DFT results

* hafnium zirconium oxide (HfZrO4) (Pc), (C_{O}–Al_{Hf}) defect complex, polar o-phase, (001) planes stacked Hf/Zr/Hf/Zr, q = +3, O site with 2 × d(Hf–O) of 2.04–2.13 Å and 1 × d(Zr–O) of 2.17 Å: DFT-r2SCAN atoms-in-molecules (AIM) charge of one oxygen atom 3.0 Å from the defect's center -1.32 e, atoms-in-molecules (AIM) charge of one oxygen atom 3.4 Å from the defect's center -1.32 e, average net Bader charge of 2 zirconium atoms at a distance of 3.5 Å from the defect centre 2.66 e, atoms-in-molecules (AIM) charge of one hafnium atom 3.6 Å from the defect's center 2.62 e, average net Bader charge of 2 zirconium atoms at a distance of 3.7 Å from the defect centre 2.69 e, average net Bader charge of 2 oxygen atoms at a distance of 3.7 Å from the defect centre -1.36 e
* pristine Mo(110), O atom (bonded to C, and to 3 Mo of the surface) of intact adsorbed acetic acid, adsorption density 0.89 nm⁻²: r2SCAN on r2SCAN+rVV10 geometries ground-state partial charge on O from Bader analysis -1.17 e, q_Bader(O) with the core hole (hole charge included) -0.77 e, core-hole-induced increase in the adsorbate's Bader electron count (overestimates CT) 0.60
* m-O2Zr, (O_{i}–Cl_{O}) defect complex, -1 charge state, on the oxygen site with 3 zirconium neighbors between 2.05 and 2.16 Å: DFT-r2SCAN atoms-in-molecules (AIM) charge of one oxygen atom 5.8 Å from the defect's center -1.36 e
* monoclinic HfO2, (H_{i}–Y_{Hf}) defect complex, charge state 0: DFT-r2SCAN atoms-in-molecules (AIM) charge of one oxygen atom 1.1 Å from the defect's center -1.37 e, atoms-in-molecules (AIM) charge of one oxygen atom 2.1 Å from the defect's center -1.31 e, atoms-in-molecules (AIM) charge of one oxygen atom 2.2 Å from the defect's center -1.36 e, atoms-in-molecules (AIM) charge of one oxygen atom 2.3 Å from the defect's center -1.37 e, atoms-in-molecules (AIM) charge of one oxygen atom 2.7 Å from the defect's center -1.32 e, atoms-in-molecules (AIM) charge of one hafnium atom 2.8 Å from the defect's center 2.64 e
* hydroxylated MgO(111) surface with 13.1 bridging OH groups per nm², surface O atom (bonded to 3 Mg, and to Mo of the adsorbate; level with the adsorbate-free surface's top heavy atom) beside the adsorbed product of the step O-H* + MoO2Cl2 → O-MoO2Cl* + HCl, adsorption density 1.09 nm⁻²: r2SCAN on r2SCAN+rVV10 geometries (remark: the product may have lower forms) ground-state partial charge on O from Bader analysis -1.27 e, q_Bader(O) with the core hole (hole charge included) -0.79 e
* a-Al2O3 between two W(110) contacts (6.2 extra O/nm²), O atom (bonded to 3 Al at 1.76 to 1.84 Å; 5.3 Å into the amorphous Al2O3 from the electrode's outer plane) in a stack: DFT-r2SCAN (remark: one small model of the interface; the stack has a lower, rebuilt form) Bader partial charge q of oxygen (ground state) -1.73 e, increase in electron population on the core-hole atom from states within about 1 eV of the Fermi energy 0.00
* hexagonal La2O3 (P-3m1), Sb on La's site, charge 0: DFT-r2SCAN average net Bader charge of 4 oxygen atoms at a distance of 2.1 Å from the defect centre -1.36 e, atoms-in-molecules (AIM) charge of one oxygen atom 3.1 Å from the defect's center -1.41 e, average net Bader charge of 2 oxygen atoms at a distance of 3.2 Å from the defect centre -1.41 e, average net Bader charge of 3 lanthanum atoms at a distance of 3.7 Å from the defect centre 2.10 e, atoms-in-molecules (AIM) charge of one oxygen atom 3.9 Å from the defect's center -1.37 e, average net Bader charge of 4 lanthanum atoms at a distance of 3.9 Å from the defect centre 2.10 e
* α-cristobalite SiO2(101) with 4.9 single silanols per nm², O atom (in C4H12NO3Si; bonded to H and O; donating an H bond to O) of the adsorbed product of the step O-SiMe2(NMe2)* + O3 → O-SiMe(NMe2)(CH2-OOOH)* (earlier: SiMe2(NMe2)2 binds at O-H and loses NMe2 as HNMe2), coverage 0.61 per nm²: r2SCAN on r2SCAN+rVV10 geometries (remark: the product may have lower forms) ground-state partial charge on O from Bader analysis -0.62 e